Compound  Symmetry  System  Method  Workfunction [eV]
tetragonal Pd4Cu3Ge  I4/mmm, tetragonal  (103) slab  r2SCAN  4.51
orthorhombic Ca3Zn3Ga8  Immm, orthorhombic  (100) slab  r2SCAN  3.97
monoclinic Zr2Ti3Si4  P2_1/c, monoclinic  (30-2) slab  r2SCAN  3.89
tetragonal CaNb2Ir2  I4/mmm, tetragonal  (105) slab  r2SCAN+rVV10  3.54
trigonal Ni2In3  P-3m1, trigonal  (0001) slab, treated as non-magnetic  r2SCAN  4.28
C15 CaPt2  Fd-3m  (331) surface  PBEsol  3.54
monoclinic Ta2VC3  C2/m, monoclinic  (10-1) slab  r2SCAN  3.76
NaCaPt2Ge  C2  (001) surface  r2SCAN  3.36
hexagonal YRh2Si  P6_3/mmc, hexagonal  (0001) slab  r2SCAN+rVV10  3.05
Ti2Ge3  Cmce  (110) surface  r2SCAN  4.50
CaPd4As2  P42/mnm  (201) surface  r2SCAN  4.26
BiHgO3  R-3c  (0001) surface  r2SCAN  4.69
cubic Mn2Pt6B  Fm-3m, cubic  (211) slab  r2SCAN  5.09
orthorhombic Ag3Al  Pmmn, orthorhombic  (021) slab  r2SCAN  4.52
orthorhombic NbMoN2  Pmmn, orthorhombic  (111) slab  r2SCAN  4.05
cubic W3Cr  Fm-3m, cubic  (211) slab  r2SCAN  4.29